Simulation summary

In-Ga-Zn oxide (amorphous, 3:1:1 metal atomic ratio), O atom (bonded to 3 In and 1 Zn; 2.70 Å from the defect) at an O vacancy (charge 0; the missing O was bonded to 3 In; nearest metals In at 1.7 Å, In at 1.9 Å, In at 2.0 Å, In at 3.6 Å and Zn at 3.7 Å) / LAK on r2SCAN geometries (remark: such values missed their lab check; a learned potential made the glass) / ¹⁷O C_Q 3.75 MHz
a-Ga-Zn-O (cation ratio Ga:Zn = 2:1), O atom (bonded to 3 Ga; to 2 Ga and 1 Zn without the defect; 3.98 Å from the defect) at an O vacancy (charge 0; the missing O was bonded to 2 Ga and 1 Zn; nearest metals Ga at 1.4 Å, Ga at 1.6 Å, Zn at 2.4 Å, Ga at 3.1 Å and Ga at 3.3 Å) / r²SCAN (remark: such values missed their lab check; a learned potential made the glass) / ¹⁷O C_Q 4.14 MHz / EFG asymmetry parameter η 0.85
a-Ga-Zn-O (cation ratio Ga:Zn = 5:1), O atom (bonded to 2 Ga and 1 Zn; 3.02 Å from the defect) at an O vacancy (charge 0; the missing O was bonded to 3 Ga; nearest metals Ga at 1.5 Å, Ga at 1.5 Å, Ga at 2.4 Å, Ga at 2.9 Å and Ga at 3.3 Å) / r²SCAN (remark: such values missed their lab check; a learned potential made the glass) / ¹⁷O C_Q 6.36 MHz / EFG asymmetry parameter η 0.59
In-Ga-Zn oxide (amorphous, 4:1:1 metal atomic ratio), O atom (bonded to 2 In, 1 Ga and 1 Zn; 2.91 Å from the defect) at interstitial H (charge -1; as a hydroxyl; nearest metals In at 2.6 Å, In at 2.7 Å, In at 2.7 Å, In at 2.7 Å and In at 2.7 Å) / LAK on r2SCAN geometries (remark: such values missed their lab check; a learned potential made the glass; the structure isn't a minimum in HSE06; it may ionize in a larger cell; metals trap two of the electrons, and in HSE06 such forms are almost never as stable as charge +1) / ¹⁷O C_Q -2.49 MHz